Simulation summary

crystal; case; theory; remark; d_SAM (top uncoated-surface atom to top adsorbate atom, excl. H) [Å]
clean Ti(0001); ordered monolayer of the carboxylic acid C11H5F17O2 (R-COOH → RCOO* + ½ H2, R = 1H,1H,2H,2H-perfluorodecyl), 2.69 molecules/nm², 1 per cell; rev-vdW-DF2; "this kind of calculation missed its lab check; r2SCAN+rVV10's magnetism here may be an artefact; a carboxylate has bent over, and binds through its carbon too; without spin, though the layer may be magnetic"; 11.4
bare (110)-oriented NiAl surface; ordered monolayer of the thiol C6H5F9S (R-SH → RS* + ½ H2, R = 1H,1H,2H,2H-perfluorohexyl), 3.46 molecules/nm², 2 per cell; rev-vdW-DF2; this kind of calculation missed its lab check; 8.6
bare W(110); ordered monolayer of the carboxylic acid C12H25NO2 (R-COOH → RCOO* + ½ H2, R = 11-aminoundecyl), 4.04 molecules per nm², 2 per cell; rev-vdW-DF2; "this kind of calculation missed its lab check; a carboxylate has bent over, and binds through its carbon too"; 13.4
bare rutile TiO2(110); ordered monolayer of the carboxylic acid C7H6O2 (R-COOH → RCOO* + H*, R = phenyl, H* on a surface anion), 2.61 molecules per nm², 1 per cell; rev-vdW-DF2; "this kind of calculation missed its lab check; sensitive to the slab's thickness"; 5.2
uncoated wurtzite-phase ZnO (10-10); ordered monolayer of the alcohol C4H10O (R-OH → RO* + H*, R = butyl, H* on a surface anion), 3.98 molecules/nm², 2 per cell; rev-vdW-DF2; "this kind of calculation missed its lab check; protons moved, so the layer isn't quite the equation's product"; 4.5
bare (100)-oriented TiN surface; ordered monolayer of the phosphonic acid C11H23O3P (R-PO(OH)2 → RPO3H* + ½ H2, R = undec-10-enyl), 4.48 molecules/nm², 2 per cell; rev-vdW-DF2; this kind of calculation missed its lab check; 13.5
bare TiC(100); ordered monolayer of the phosphonic acid C12H27O3P (R-PO(OH)2 → RPO3H* + ½ H2, R = dodecyl), 3.57 molecules per nm², 1 per cell; rev-vdW-DF2; this kind of calculation missed its lab check; 12.7
clean Ni(111); ordered monolayer of C6H6O (R-OH → RO* + ½ H2, R = phenyl), 3.21 molecules/nm², 1 per cell; rev-vdW-DF2; this kind of calculation missed its lab check; 3.6
bare RuAl(110); ordered monolayer of the phosphonic acid C6H7O3P (R-PO(OH)2 → RPO3H* + ½ H2, R = phenyl), 3.19 molecules per nm², 2 per cell; rev-vdW-DF2; "this kind of calculation missed its lab check; r2SCAN+rVV10's magnetism here may be an artefact; a ring has leant over, and binds through its carbons"; 5.1
clean Au(111); ordered monolayer of the carboxylic acid C3H6O2 (R-COOH → RCOO* + ½ H2, R = ethyl), 4.58 molecules/nm², 1 per cell; rev-vdW-DF2; "this kind of calculation missed its lab check; without the herringbone reconstruction"; 4.2
bare tetragonal SrTiO3(001), SrO-ended; ordered monolayer of the thiol C6H6S (R-SH → RS* + H*, R = phenyl, H* on a surface anion), 3.3 molecules/nm², 1 per cell; rev-vdW-DF2; this kind of calculation missed its lab check; 5.4
bare Ag(111); ordered monolayer of the phosphonic acid C12H24F3O3P (R-PO(OH)2 → RPO3H* + ½ H2, R = 12,12,12-trifluorododecyl), 3.47 molecules per nm², 1 per cell; rev-vdW-DF2; this kind of calculation missed its lab check; 13.9
bare Pd(111); ordered monolayer of the thiol C4H10S (R-SH → RS* + ½ H2, R = butyl), 5.09 molecules per nm², 1 per cell; rev-vdW-DF2; "this kind of calculation missed its lab check; r2SCAN+rVV10's magnetism here may be an artefact"; 6.4
uncoated beta-Ga2O3(010); ordered monolayer of the phosphonic acid C12H27O3P (R-PO(OH)2 → RPO3H* + H*, R = dodecyl, H* on a surface anion), 4.37 molecules/nm², 3 per cell; rev-vdW-DF2; "this kind of calculation missed its lab check; protons moved, so the layer isn't quite the equation's product"; 14.9
hexagonal 4H-SiC(0001) with one OH per top-layer Si; ordered monolayer of the aminosilane C8H21NSi (O-H* + R-SiMe2(NMe2) → O-SiMe2R* + HNMe2, R = butyl), 2.04 molecules/nm², 1 per cell; rev-vdW-DF2; "this kind of calculation missed its lab check; on the hexagonally stacked one of this polytype's two terraces"; 5.9
clean Cu(110); ordered monolayer of the carboxylic acid C19H38O2 (R-COOH → RCOO* + ½ H2, R = octadecyl), 4.46 molecules/nm², 2 per cell; rev-vdW-DF2; this kind of calculation missed its lab check; 20.7
bare Pt(111); ordered monolayer of the phosphonic acid C12H27O3P (R-PO(OH)2 → RPO3H* + ½ H2, R = dodecyl), 5 molecules per nm², 1 per cell; rev-vdW-DF2; "this kind of calculation missed its lab check; includes a rearrangement of the surface"; 16.2
clean rutile SnO2(110) slab; ordered monolayer of the thiol C12H23F3S (R-SH → RS* + H*, R = 12,12,12-trifluorododecyl, H* on a surface anion), 2.33 molecules/nm², 1 per cell; rev-vdW-DF2; "this kind of calculation missed its lab check; sensitive to the slab's thickness"; 8.8
bare (10-10)-oriented AlN surface; ordered monolayer of the alcohol C4H10O (R-OH → RO* + H*, R = butyl, H* on a surface anion), 3.24 molecules/nm², 1 per cell; rev-vdW-DF2; this kind of calculation missed its lab check; 3.6
bare MgO(100); ordered monolayer of the amine C12H27N (R-NH2 → RNH2*, R = dodecyl), 3.79 molecules per nm², 1 per cell; rev-vdW-DF2; this kind of calculation missed its lab check; 12.0
clean tetragonal W2N(001) with the β-Mo2N structure; ordered monolayer of the thiol C4H10S (R-SH → RS* + ½ H2, R = butyl), 3.64 molecules/nm², 2 per cell; rev-vdW-DF2; this kind of calculation missed its lab check; 5.1
bare Ru(10-10); ordered monolayer of the thiol C4H10S (R-SH → RS* + ½ H2, R = butyl), 4.36 molecules per nm², 1 per cell; rev-vdW-DF2; this kind of calculation missed its lab check; 5.8
clean Al(111); ordered monolayer of the carboxylic acid C12H24O3 (R-COOH → RCOO* + ½ H2, R = 11-hydroxyundecyl), 4.15 molecules/nm², 2 per cell; rev-vdW-DF2; this kind of calculation missed its lab check; 13.7
clean Ta(110); ordered monolayer of the carboxylic acid C12H25NO2 (R-COOH → RCOO* + ½ H2, R = 11-aminoundecyl), 4.35 molecules/nm², 1 per cell; rev-vdW-DF2; "this kind of calculation missed its lab check; a carboxylate has bent over, and binds through its carbon too"; 13.8